{"formula": "tetragonal thallium pertechnetate", "xc": "DFT (r2SCAN)", "magnetic moment [μB per atom]": 0.00}
{"formula": "GaAl₂P₃", "sg": "Cmc2₁", "xc": "r2SCANh", "calculated smallest valence-to-conduction band separation at the same k-point [eV]": 2.95, "density [g/cm^3]": 2.94, "energy above the convex hull of competing phases [meV/atom]": 10}
{"formula": "Th₉CN₂", "sg": "I4/mmm", "xc": "DFT (PBE)", "cell volume per atom [A^3/atom]": 25.3}
{"formula": "GaZr₂AsS₂", "sg": "P4̄m2", "xc": "DFT (PBE)", "cell volume per atom [A^3/atom]": 18.0}
{"formula": "Li₂YBiI₆", "sg": "P2₁/m", "xc": "r2SCAN+D4", "ΔE_f [eV/atom]": -1.23}
{"formula": "Hf₉Re₄Se", "sg": "P6₃/mmc", "xc": "DFT (r2SCAN)", "calculated energy band gap [eV]": 0.00}
{"formula": "Zn₂NCl", "sg": "P4̄m2", "xc": "r2SCAN+rVV10", "ΔE_f [eV/atom]": -0.59}
{"formula": "antimony pentoxide", "sg": "C2/c", "xc": "r2SCANh", "calculated smallest valence-to-conduction band separation at the same k-point [eV]": 2.34, "calculated band gap with SOC [eV]": 2.32, "density [g/cm^3]": 6.74, "energy above the convex hull of competing phases [meV/atom]": -129, "experimental value": "density = 6.7 g/cm³; Sb2O5 (phase not stated): band gap = 3.0 eV (anodic passive film on the metal)"}
{"formula": "Ba₃FeAuO₄", "sg": "I4/mcm", "xc": "DFT (r2SCAN)", "maximum local moment m_max [Bohr magnetons]": 3.62, "J_s [T]": 0.00, "energy by which FM order is favored over the best competing order [meV per magnetic atom]": -5}
{"formula": "Mn2Co4GaSn", "sg": "P4/mmm", "xc": "DFT (r2SCAN)", "ΔE_f [eV/atom]": -0.16}
{"formula": "HfTi₂N₃Br₃", "sg": "Pmmn", "xc": "r2SCAN+D3", "calculated energy band gap [eV]": 0.78}
{"formula": "V₅Sb₄", "sg": "I4/m", "case": "double counting: fixed, kelvin: 600", "xc": "PBEsol+DMFT at 600 K with a fixed double counting", "share of the density of states projected onto magnetic ions at the poorer gap edge in dynamical mean-field theory (0 if there is no gap or a wide band sets it) [%]": 0.0}